According to r²SCAN + defect scattering theory, an Ag<sub>Ni</sub> center in cubic Al1 Ni1 (#221) (remark: not checked against measurements; may not be converged with the cell's size) has a residual resistivity in the dilute limit of 0.764 μΩ cm per at.%.
At the ωB97M-V//r²SCAN+rVV10 level, the reaction Al(iBu)3 → AlC8H18* + C4H9* (Al(iBu)3 = triisobutylaluminium) on amorphous SiO<sub>2</sub> with 4.1 OH/nm² (slab cell with a surface area of 1.45 nm²) (remark: not checked against measurements; one patch of a glass that a learned potential made; the slab has a lower form) shows a reaction energy (from the separated reactants to the adsorbed products, with the surface annealed) of -2.03 eV.